Simulation summary

According to r2SCAN, Li₄AmAs₂ (R3̄m) has an average atomic basin volume of lithium from Bader analysis of 3.8 Å³, an average atomic basin volume of americium from Bader analysis of 25.0 Å³ and an average atomic basin volume of arsenic from Bader analysis of 44.0 Å³. According to r2SCAN, Sc6Ru5Ag (Immm) has a Bader partial charge averaged over Sc sites of 1.49 e, a Bader partial charge averaged over Ru sites of -1.57 e and a Bader partial charge averaged over Ag sites of -1.11 e. At the r²SCAN+rVV10 level, Au₃Sn₂Bi₃ (Cmcm) shows an ωp of 4.70 eV, an RMS Fermi velocity of 7.38 ×10⁵ m/s, a bulk resistivity × electron mean free path of 17.6 ×10⁻¹⁶ Ω m², a smallest intraband plasma frequency of 3.51 eV, a max. plasma freq. of 5.49 eV and a ρ × λ (best axis) of 13.6 ×10⁻¹⁶ Ω m². At the r2SCAN level, TlRu(SO4)2 (R-3) shows a ΔHf of -1.3 eV per atom.